Calculated properties

compound & case & theory & S at carrier concentration 1e+18 cm⁻³ and T = 600 K [μV/K] & S at carrier concentration 1e+19 cm⁻³ and T = 600 K [μV/K] & S at carrier concentration 1e+20 cm⁻³ and T = 600 K [μV/K] & S at carrier concentration 1e+21 cm⁻³ and T = 600 K [μV/K] \\
\hline
scheelite-type samarium vanadate & conduction electrons & HSE06 & -809 & -611 & -413 & -222 \\